[r2SCAN meta-GGA] substitutional Pd on Al sites at the (112)[1-10] symmetric tilt grain boundary of θ-phase CuAl2, areal solute density 1/0.83 nm⁻² (remark: not checked against measurements): segregation energy from a substitutional site in bulk CuAl2 (negative if bound) (most stable site) = -0.77 eV